First-principles data

Compound  Space group  Theory  Electron effective mass [m_e]
zinc metasilicate (ZnSiO3)  No. 2  HISS  0.48